Relaxed structures from a DFT study of the gas-phase abstraction Sc(Me-amd)Cp2 + H → Sc(CH3NC(CH3)NCH2)Cp2 + H2; Me-amd: N,N'-dimethylacetamidinate

They can include metastable forms and fragments. Learned potentials proposed many of the starting structures.

The reactants' complex (14 C, 20 H, 2 N and 1 Sc atoms, doublet), relaxed in ωB97X-D3(BJ):
37
pbc="F F F"
Sc -0.175 -0.245 -0.725
C 2.996 0.243 0.528
H 3.455 1.184 0.884
H 3.377 0.067 -0.489
H 3.376 -0.579 1.164
N 1.556 0.303 0.481
C 0.805 0.51 1.554
C 1.356 0.767 2.935
H 2.437 0.95 2.924
H 1.156 -0.104 3.58
H 0.855 1.632 3.393
N -0.499 0.436 1.32
C -1.471 0.559 2.376
H -1.355 -0.211 3.163
H -1.441 1.547 2.874
H -2.48 0.443 1.953
C -1.66 1.573 -1.515
H -2.57 1.772 -0.949
C -1.527 0.659 -2.587
H -2.323 0.042 -3.005
C -0.174 0.678 -3.014
H 0.253 0.083 -3.822
C 0.523 1.611 -2.208
H 1.588 1.841 -2.265
C -0.392 2.159 -1.279
H -0.152 2.867 -0.487
C -1.535 -2.299 -0.874
H -2.621 -2.208 -0.931
C -0.766 -2.42 0.314
H -1.157 -2.42 1.332
C 0.594 -2.511 -0.052
H 1.439 -2.589 0.632
C 0.673 -2.45 -1.469
H 1.588 -2.489 -2.063
C -0.643 -2.338 -1.974
H -0.921 -2.267 -3.025
H -4.169 3.203 1.327
